PtRh6W5 (space group Immm); r2SCAN; formation energy -0.18 eV per atom
Ta2ZrScC4 (space group I4/mmm); r2SCAN; formation energy -0.84 eV per atom
Li2RhSi2 (space group R-3m); r2SCAN; formation energy -0.55 eV per atom
Y2LaSrSe4 (space group P2/m); r2SCAN+rVV10; formation energy -2.17 eV per atom
Bi2AgRb5 (space group R-3m); r2SCAN+rVV10; formation energy -0.44 eV per atom
ZnPdZr4 (space group P4/mmm); r2SCAN; formation energy -0.36 eV per atom
BiYb2K2Sb (space group P4mm); r2SCAN+rVV10; formation energy -0.85 eV per atom
CuPd2Te6 (space group P-31m); r2SCAN+rVV10; formation energy -0.24 eV per atom
Sm3CeCs4S8 (space group R-3m); r2SCAN+rVV10; formation energy -2.15 eV per atom
Ni2Ti4C (space group Fd-3m); r2SCAN; formation energy -0.56 eV per atom
Pt6Cu5Si (space group Cmmm); r2SCAN; formation energy -0.32 eV per atom
Rb2VTe2S (space group P-1); r2SCAN+rVV10; formation energy -1.07 eV per atom
UHg3Rb2Br6 (space group C2/m); r2SCAN+rVV10; formation energy -1.25 eV per atom
ordered Ba1.5Ca3.5Ga2 (space group C2/m); r2SCAN; formation energy -0.28 eV per atom
Mg2Co5Ge4 (space group Fmmm); r2SCAN; formation energy -0.01 eV per atom
AlPtMn (space group P63/mmc); r2SCAN; formation energy -0.83 eV per atom
Hf4ScS8 (space group R-3m); r2SCAN; formation energy -1.87 eV per atom
C21H28Cl6O3 (space group P1); r2SCAN+rVV10; formation energy -0.24 eV per atom
Mn6ZrGe5Sb (space group P-6m2); r2SCAN; formation energy -0.23 eV per atom
Li2PtGa2 (space group R-3m); r2SCAN; formation energy -0.67 eV per atom
NO2F (space group P21/c); r2SCAN+rVV10; formation energy -0.52 eV per atom
ordered Ba0.125Sr0.375Ca0.5 (space group Immm); r2SCAN; formation energy 0.07 eV per atom
Fe2VSc (space group P4/mmm); r2SCAN; formation energy -0.01 eV per atom
SrLaAu2 (space group Amm2); r2SCAN; formation energy -0.84 eV per atom